Computed values

[HSE06 + SOC] In0.125Ga0.875As0.1875Sb0.8125–Al0.875Ga0.125Sb heterointerface, (001) orientation, at the in-plane lattice constant of GaSb: conduction band offset Ec(Al0.875Ga0.125Sb) − Ec(In0.125Ga0.875As0.1875Sb0.8125) = 0.728 eV, valence band offset Ev(In0.125Ga0.875As0.1875Sb0.8125) − Ev(Al0.875Ga0.125Sb) = 0.311 eV, theoretical bandgap of In0.125Ga0.875As0.1875Sb0.8125 = 0.355 eV, theoretical bandgap of Al0.875Ga0.125Sb = 1.39 eV
[HSE06 + SOC] ZnTe/MgS0.9375Se0.0625 on Zn0.5625Cd0.4375Se(001): conduction band offset Ec(MgS0.9375Se0.0625) − Ec(ZnTe) = -0.275 eV, valence band offset Ev(ZnTe) − Ev(MgS0.9375Se0.0625) = 2.41 eV, theoretical bandgap of ZnTe = 2.02 eV, theoretical bandgap of MgS0.9375Se0.0625 = 4.15 eV
[HSE06 + SOC] GaAs0.0625Sb0.9375–AlAs heterointerface, (110) orientation, at the in-plane lattice constant of In0.875Ga0.125As0.1875P0.8125: conduction band offset Ec(AlAs) − Ec(GaAs0.0625Sb0.9375) = 0.0743 eV, valence band offset Ev(GaAs0.0625Sb0.9375) − Ev(AlAs) = 1.36 eV, theoretical bandgap of GaAs0.0625Sb0.9375 = 0.390 eV, theoretical bandgap of AlAs = 1.82 eV
[HSE06 + SOC] In0.5625Al0.4375As–In0.5Ga0.5Sb heterointerface, (110) orientation, at the in-plane lattice constant of GaSb: conduction band offset Ec(In0.5Ga0.5Sb) − Ec(In0.5625Al0.4375As) = 0.573 eV, valence band offset Ev(In0.5625Al0.4375As) − Ev(In0.5Ga0.5Sb) = -0.868 eV, theoretical bandgap of In0.5625Al0.4375As = 0.687 eV, theoretical bandgap of In0.5Ga0.5Sb = 0.392 eV
[HSE06 + SOC] In0.5Ga0.5As0.9375Sb0.0625–Al0.5625Ga0.4375As0.4375Sb0.5625 heterointerface, (001) orientation, at the in-plane lattice constant of InP: conduction band offset Ec(Al0.5625Ga0.4375As0.4375Sb0.5625) − Ec(In0.5Ga0.5As0.9375Sb0.0625) = 1.02 eV, valence band offset Ev(In0.5Ga0.5As0.9375Sb0.0625) − Ev(Al0.5625Ga0.4375As0.4375Sb0.5625) = -0.138 eV, theoretical bandgap of In0.5Ga0.5As0.9375Sb0.0625 = 0.562 eV, theoretical bandgap of Al0.5625Ga0.4375As0.4375Sb0.5625 = 1.45 eV
[HSE06 + SOC] In0.5Al0.125Ga0.375As–In0.3125Al0.6875As heterointerface, (001) orientation, at the in-plane lattice constant of InP: conduction band offset Ec(In0.3125Al0.6875As) − Ec(In0.5Al0.125Ga0.375As) = 0.670 eV, valence band offset Ev(In0.5Al0.125Ga0.375As) − Ev(In0.3125Al0.6875As) = 0.214 eV, theoretical bandgap of In0.5Al0.125Ga0.375As = 0.825 eV, theoretical bandgap of In0.3125Al0.6875As = 1.71 eV
[HSE06 + SOC] InAs–AlAs0.125Sb0.875 heterointerface, (001) orientation, at the in-plane lattice constant of GaSb: conduction band offset Ec(AlAs0.125Sb0.875) − Ec(InAs) = 1.38 eV, valence band offset Ev(InAs) − Ev(AlAs0.125Sb0.875) = -0.131 eV, theoretical bandgap of InAs = 0.263 eV, theoretical bandgap of AlAs0.125Sb0.875 = 1.51 eV
[HSE06 + SOC] In0.3125Ga0.6875As0.1875Sb0.8125/Al0.125Ga0.875Sb on GaSb(001): conduction band offset Ec(Al0.125Ga0.875Sb) − Ec(In0.3125Ga0.6875As0.1875Sb0.8125) = 0.392 eV, valence band offset Ev(In0.3125Ga0.6875As0.1875Sb0.8125) − Ev(Al0.125Ga0.875Sb) = 0.0319 eV, theoretical bandgap of In0.3125Ga0.6875As0.1875Sb0.8125 = 0.292 eV, theoretical bandgap of Al0.125Ga0.875Sb = 0.716 eV
[a dielectric-dependent hybrid + SOC] β-In0.25Ga1.75O3–β-AlGaO3 heterointerface, (−201) orientation, at the in-plane lattice constant of β-Ga2O3: conduction band offset Ec(β-AlGaO3) − Ec(β-In0.25Ga1.75O3) = 0.885 eV, theoretical bandgap of β-In0.25Ga1.75O3 = 4.87 eV, theoretical bandgap of β-AlGaO3 = 6.05 eV
[HSE06 + SOC] In0.5Ga0.5As/In0.75Ga0.25P on In0.375Ga0.625As(001): conduction band offset Ec(In0.75Ga0.25P) − Ec(In0.5Ga0.5As) = 0.319 eV, valence band offset Ev(In0.5Ga0.5As) − Ev(In0.75Ga0.25P) = 0.462 eV, theoretical bandgap of In0.5Ga0.5As = 0.708 eV, theoretical bandgap of In0.75Ga0.25P = 1.49 eV
[a dielectric-dependent hybrid + SOC] β-Al0.5In0.25Ga1.25O3–β-AlIn0.5Ga0.5O3 heterointerface, (010) orientation, at the in-plane lattice constant of β-AlIn0.5Ga0.5O3: conduction band offset Ec(β-AlIn0.5Ga0.5O3) − Ec(β-Al0.5In0.25Ga1.25O3) = -0.141 eV, theoretical bandgap of β-Al0.5In0.25Ga1.25O3 = 5.10 eV, theoretical bandgap of β-AlIn0.5Ga0.5O3 = 5.14 eV
[HSE06 + SOC] In0.125Ga0.875As0.8125P0.1875/In0.375Ga0.625As0.125P0.875 on GaAs(001): conduction band offset Ec(In0.375Ga0.625As0.125P0.875) − Ec(In0.125Ga0.875As0.8125P0.1875) = 0.194 eV, valence band offset Ev(In0.125Ga0.875As0.8125P0.1875) − Ev(In0.375Ga0.625As0.125P0.875) = 0.332 eV, theoretical bandgap of In0.125Ga0.875As0.8125P0.1875 = 1.30 eV, theoretical bandgap of In0.375Ga0.625As0.125P0.875 = 1.83 eV
[HSE06 + SOC] In0.9375Ga0.0625As–In0.875Al0.125P heterointerface, (001) orientation, at the in-plane lattice constant of In0.75Al0.25As: conduction band offset Ec(In0.875Al0.125P) − Ec(In0.9375Ga0.0625As) = 0.627 eV, valence band offset Ev(In0.9375Ga0.0625As) − Ev(In0.875Al0.125P) = 0.416 eV, theoretical bandgap of In0.9375Ga0.0625As = 0.333 eV, theoretical bandgap of In0.875Al0.125P = 1.38 eV
[HSE06 + SOC] In0.4375Ga0.5625As–AlAs0.6875Sb0.3125 heterointerface, (001) orientation, at the in-plane lattice constant of In0.375Al0.625As: conduction band offset Ec(AlAs0.6875Sb0.3125) − Ec(In0.4375Ga0.5625As) = 0.729 eV, valence band offset Ev(In0.4375Ga0.5625As) − Ev(AlAs0.6875Sb0.3125) = 0.150 eV, theoretical bandgap of In0.4375Ga0.5625As = 0.719 eV, theoretical bandgap of AlAs0.6875Sb0.3125 = 1.60 eV
[HSE06 + SOC] InP/In0.75Ga0.25P on InP(001): conduction band offset Ec(In0.75Ga0.25P) − Ec(InP) = 0.0430 eV, valence band offset Ev(InP) − Ev(In0.75Ga0.25P) = -0.0897 eV, theoretical bandgap of InP = 1.38 eV, theoretical bandgap of In0.75Ga0.25P = 1.34 eV
[HSE06 + SOC] In0.6875Ga0.3125As–In0.1875Al0.8125As0.4375Sb0.5625 heterointerface, (001) orientation, at the in-plane lattice constant of In0.75Al0.25As: conduction band offset Ec(In0.1875Al0.8125As0.4375Sb0.5625) − Ec(In0.6875Ga0.3125As) = 1.19 eV, valence band offset Ev(In0.6875Ga0.3125As) − Ev(In0.1875Al0.8125As0.4375Sb0.5625) = -0.0799 eV, theoretical bandgap of In0.6875Ga0.3125As = 0.405 eV, theoretical bandgap of In0.1875Al0.8125As0.4375Sb0.5625 = 1.51 eV
[HSE06 + SOC] In0.0625Al0.9375As–In0.5Al0.5As heterointerface, (001) orientation, at the in-plane lattice constant of InP: conduction band offset Ec(In0.5Al0.5As) − Ec(In0.0625Al0.9375As) = -0.156 eV, valence band offset Ev(In0.0625Al0.9375As) − Ev(In0.5Al0.5As) = -0.0741 eV, theoretical bandgap of In0.0625Al0.9375As = 1.66 eV, theoretical bandgap of In0.5Al0.5As = 1.43 eV
[HSE06 + SOC] In0.5Al0.1875Ga0.3125As/In0.75Al0.25P on InP(001): conduction band offset Ec(In0.75Al0.25P) − Ec(In0.5Al0.1875Ga0.3125As) = 0.440 eV, valence band offset Ev(In0.5Al0.1875Ga0.3125As) − Ev(In0.75Al0.25P) = 0.388 eV, theoretical bandgap of In0.5Al0.1875Ga0.3125As = 0.931 eV, theoretical bandgap of In0.75Al0.25P = 1.76 eV
[HSE06 + SOC] In0.1875Ga0.8125As0.5625P0.4375–In0.1875Al0.8125P heterointerface, (001) orientation, at the in-plane lattice constant of GaAs: conduction band offset Ec(In0.1875Al0.8125P) − Ec(In0.1875Ga0.8125As0.5625P0.4375) = -0.182 eV, valence band offset Ev(In0.1875Ga0.8125As0.5625P0.4375) − Ev(In0.1875Al0.8125P) = 0.698 eV, theoretical bandgap of In0.1875Ga0.8125As0.5625P0.4375 = 1.52 eV, theoretical bandgap of In0.1875Al0.8125P = 2.04 eV
[HSE06 + SOC] In0.125Ga0.875As–Al0.5625Ga0.4375As heterointerface, (001) orientation, at the in-plane lattice constant of GaAs: conduction band offset Ec(Al0.5625Ga0.4375As) − Ec(In0.125Ga0.875As) = 0.484 eV, valence band offset Ev(In0.125Ga0.875As) − Ev(Al0.5625Ga0.4375As) = 0.383 eV, theoretical bandgap of In0.125Ga0.875As = 1.09 eV, theoretical bandgap of Al0.5625Ga0.4375As = 1.96 eV
[HSE06 + SOC] AlAs–In0.125Ga0.875As0.3125Sb0.6875 heterointerface, (001) orientation, at the in-plane lattice constant of In0.375Al0.625As: conduction band offset Ec(In0.125Ga0.875As0.3125Sb0.6875) − Ec(AlAs) = -0.0251 eV, valence band offset Ev(AlAs) − Ev(In0.125Ga0.875As0.3125Sb0.6875) = -1.23 eV, theoretical bandgap of AlAs = 1.74 eV, theoretical bandgap of In0.125Ga0.875As0.3125Sb0.6875 = 0.486 eV
[HSE06 + SOC] In0.5Al0.375Ga0.125As–GaAs0.5Sb0.5 heterointerface, (001) orientation, at the in-plane lattice constant of InP: conduction band offset Ec(GaAs0.5Sb0.5) − Ec(In0.5Al0.375Ga0.125As) = 0.116 eV, valence band offset Ev(In0.5Al0.375Ga0.125As) − Ev(GaAs0.5Sb0.5) = -0.569 eV, theoretical bandgap of In0.5Al0.375Ga0.125As = 1.19 eV, theoretical bandgap of GaAs0.5Sb0.5 = 0.741 eV
[a dielectric-dependent hybrid + SOC] PbTiO3/NaSbO3 on SrTiO3(001) (remark: this method failed a lab check: barrier for electrons): conduction band offset Ec(NaSbO3) − Ec(PbTiO3) = -1.06 eV
[HSE06 + SOC] In0.25Ga0.75As0.3125P0.6875–In0.375Al0.5Ga0.125As0.25P0.75 heterointerface, (001) orientation, at the in-plane lattice constant of GaAs: conduction band offset Ec(In0.375Al0.5Ga0.125As0.25P0.75) − Ec(In0.25Ga0.75As0.3125P0.6875) = 0.0744 eV, valence band offset Ev(In0.25Ga0.75As0.3125P0.6875) − Ev(In0.375Al0.5Ga0.125As0.25P0.75) = 0.307 eV, theoretical bandgap of In0.25Ga0.75As0.3125P0.6875 = 1.71 eV, theoretical bandgap of In0.375Al0.5Ga0.125As0.25P0.75 = 2.09 eV
[HSE06 + SOC] Al0.1875Ga0.8125N–In0.25Ga0.75N heterointerface, (10−10) orientation, at the in-plane lattice constant of GaN: conduction band offset Ec(In0.25Ga0.75N) − Ec(Al0.1875Ga0.8125N) = -0.761 eV, theoretical bandgap of Al0.1875Ga0.8125N = 3.50 eV, theoretical bandgap of In0.25Ga0.75N = 2.43 eV
[HSE06 + SOC] GaSb–In0.3125Al0.6875As heterointerface, (001) orientation, at the in-plane lattice constant of In0.75Al0.25As: conduction band offset Ec(In0.3125Al0.6875As) − Ec(GaSb) = -0.142 eV, valence band offset Ev(GaSb) − Ev(In0.3125Al0.6875As) = 0.952 eV, theoretical bandgap of GaSb = 0.687 eV, theoretical bandgap of In0.3125Al0.6875As = 1.50 eV
[HSE06 + SOC] In0.4375Ga0.5625As/In0.125Al0.1875Ga0.6875As0.4375P0.5625 on GaAs(001): conduction band offset Ec(In0.125Al0.1875Ga0.6875As0.4375P0.5625) − Ec(In0.4375Ga0.5625As) = 0.657 eV, valence band offset Ev(In0.4375Ga0.5625As) − Ev(In0.125Al0.1875Ga0.6875As0.4375P0.5625) = 0.465 eV, theoretical bandgap of In0.4375Ga0.5625As = 0.784 eV, theoretical bandgap of In0.125Al0.1875Ga0.6875As0.4375P0.5625 = 1.91 eV
[a dielectric-dependent hybrid + SOC] Ba0.5Ca0.5HfO3/KNbO3 on Ba0.5Ca0.5HfO3(001) (remark: this method failed a lab check: barrier for electrons): conduction band offset Ec(KNbO3) − Ec(Ba0.5Ca0.5HfO3) = -2.65 eV
[HSE06 + SOC] In0.1875Al0.1875Ga0.625As0.25Sb0.75–AlAs heterointerface, (110) orientation, at the in-plane lattice constant of In0.49Ga0.51As: conduction band offset Ec(AlAs) − Ec(In0.1875Al0.1875Ga0.625As0.25Sb0.75) = 0.0529 eV, valence band offset Ev(In0.1875Al0.1875Ga0.625As0.25Sb0.75) − Ev(AlAs) = 1.20 eV, theoretical bandgap of In0.1875Al0.1875Ga0.625As0.25Sb0.75 = 0.570 eV, theoretical bandgap of AlAs = 1.83 eV
[HSE06 + SOC] In0.75Ga0.25As–In0.1875Al0.75Ga0.0625As0.625Sb0.375 heterointerface, (001) orientation, at the in-plane lattice constant of InP: conduction band offset Ec(In0.1875Al0.75Ga0.0625As0.625Sb0.375) − Ec(In0.75Ga0.25As) = 1.11 eV, valence band offset Ev(In0.75Ga0.25As) − Ev(In0.1875Al0.75Ga0.0625As0.625Sb0.375) = 0.00527 eV, theoretical bandgap of In0.75Ga0.25As = 0.448 eV, theoretical bandgap of In0.1875Al0.75Ga0.0625As0.625Sb0.375 = 1.57 eV
[a dielectric-dependent hybrid + SOC] PbTiO3/CaSnO3 on LSAT(001) (remark: this method failed a lab check: barrier for electrons): conduction band offset Ec(CaSnO3) − Ec(PbTiO3) = 1.01 eV
[a dielectric-dependent hybrid + SOC] NaSbO3–PbSn0.25Ti0.75O3 heterointerface, (001) orientation, at the in-plane lattice constant of SrTiO3 (remark: this method failed a lab check: barrier for electrons): conduction band offset Ec(PbSn0.25Ti0.75O3) − Ec(NaSbO3) = 1.11 eV